compound	system	functional	remark	initial-state Ga 1s core-level binding energy shift relative to the Ga average in the defect-free film [eV]	defect-induced initial-state shift in the Ga 1s binding energy of the same atom [eV]
InGaZnO$_4$ in the amorphous state	Ga atom (bonded to 4 O; 3.41 Å from the defect) at an O vacancy (charge +2; the missing O was bonded to 1 In, 1 Ga and 1 Zn; nearest metals Zn at 2.0 Å, Ga at 2.3 Å, In at 2.5 Å, Ga at 3.1 Å and Ga at 3.3 Å)	DFT-r2SCAN	not checked against measurements; a learned potential made the glass; without the cell's charged background, about 0.2 eV higher per unit of positive charge; with the core hole its sign may differ	0.53	0.61
amorphous In-Ga-Zn oxide (In:Ga:Zn = 2:1:1)	Ga atom (bonded to 5 O; 3.30 Å from the defect) at interstitial H (charge -1; as H on metal; nearest metals Zn at 1.7 Å, Zn at 1.8 Å, In at 2.1 Å, In at 3.1 Å and In at 3.3 Å)	DFT-r2SCAN	not checked against measurements; a learned potential made the glass; usually not the lowest form at this charge; without the cell's charged background, about 0.2 eV higher per unit of positive charge; with the core hole its sign may differ	0.10	-0.12
Ga$_2$O$_3$ in the amorphous state	Ga atom (bonded to 6 O; to 5 O without the defect; 3.50 Å from the defect) at interstitial H (charge -1; as a hydroxyl; nearest metals Ga at 2.4 Å, Ga at 2.4 Å, Ga at 2.8 Å, Ga at 3.2 Å and Ga at 3.4 Å)	DFT-r2SCAN	not checked against measurements; a learned potential made the glass; metals trap two of the electrons, and in HSE06 such forms are almost never as stable as charge +1; includes a lasting rearrangement of the glass; without the cell's charged background, about 0.2 eV higher per unit of positive charge; with the core hole its sign may differ	0.10	-0.37
amorphous In-Ga-Zn oxide (In:Ga:Zn = 3:1:2)	Ga atom (bonded to 4 O; 3.55 Å from the defect) at an O vacancy holding one H (charge -1; as H on metal; the missing O was bonded to 3 In; nearest metals In at 1.5 Å, In at 2.2 Å, Ga at 2.5 Å, In at 2.7 Å and In at 3.5 Å)	DFT-r2SCAN	not checked against measurements; a learned potential made the glass; it may ionize in a larger cell; metals trap two of the electrons, and in HSE06 such forms are almost never as stable as charge +1; includes a lasting rearrangement of the glass; without the cell's charged background, about 0.2 eV higher per unit of positive charge; with the core hole its sign may differ	0.10	0.11
amorphous Ga-Zn oxide (Ga:Zn = 5:1)	Ga atom (bonded to 4 O; 3.89 Å from the defect) at interstitial H (charge -1; as H on metal; nearest metals Ga at 1.7 Å, Ga at 2.0 Å, Ga at 2.5 Å, Zn at 2.9 Å and Ga at 3.1 Å)	DFT-r2SCAN	not checked against measurements; a learned potential made the glass; usually not the lowest form at this charge; without the cell's charged background, about 0.2 eV higher per unit of positive charge; with the core hole its sign may differ	0.11	-0.19
amorphous indium gallium zinc oxide with an atomic ratio of In:Ga:Zn = 1:3:2	Ga atom (bonded to 4 O; 3.27 Å from the defect) at interstitial H (charge +1; as a hydroxyl; nearest metals Ga at 2.5 Å, In at 2.6 Å, Zn at 2.7 Å, Ga at 2.9 Å and Ga at 3.3 Å)	DFT-r2SCAN	not checked against measurements; a learned potential made the glass; without the cell's charged background, about 0.2 eV higher per unit of positive charge; with the core hole its sign may differ	-0.20	0.05
amorphous indium gallium zinc oxide with an atomic ratio of In:Ga:Zn = 1:2:1	Ga atom (bonded to 4 O; 3.85 Å from the defect) at an O vacancy (charge 0; the missing O was bonded to 3 In and 1 Ga; nearest metals In at 1.3 Å, Ga at 2.0 Å, In at 2.4 Å, In at 2.5 Å and Zn at 3.1 Å)	DFT-r2SCAN	not checked against measurements; a learned potential made the glass; with the core hole its sign may differ	-0.19	-0.09
amorphous gallium-zinc oxide (1:1 Ga:Zn)	Ga atom (bonded to 5 O; 2.99 Å from the defect) at interstitial H (charge -1; as H on metal; nearest metals Zn at 1.6 Å, Ga at 2.2 Å, Ga at 2.4 Å, Ga at 2.9 Å and Ga at 3.0 Å)	DFT-r2SCAN	not checked against measurements; a learned potential made the glass; usually not the lowest form at this charge; without the cell's charged background, about 0.2 eV higher per unit of positive charge; with the core hole its sign may differ	-0.01	0.11